[r²SCAN+rVV10] bare θ-TaN(0001), ending in Ta, Mo atom (in C6MoO6; bonded to 6 C, and to 2 Ta of the surface) of reacted Mo(CO)6 (split into C5MoO5 (on Ta) and CO (on Ta)), coverage 1.12 per nm² (remark: the surface is metastable, as it has a lower form; other products may be lower): shortest bond length Mo-C = 2.00 Å, longest bond length Mo-C = 2.64 Å, shortest bond length Mo-Ta (to the surface) = 2.77 Å, longest bond length Mo-Ta (to the surface) = 2.86 Å, height above the adsorbate-free surface's top heavy atom = 2.3 Å
[r²SCAN+rVV10] bare Ta(110), Mo atom (bonded to 6 C, and to 2 Ta of the surface) of intact adsorbed Mo(CO)6, coverage 0.81 per nm²: shortest bond length Mo-C = 2.00 Å, longest bond length Mo-C = 2.33 Å, bond length Mo-Ta (to the surface) = 2.76 Å, height above the adsorbate-free surface's top heavy atom = 2.2 Å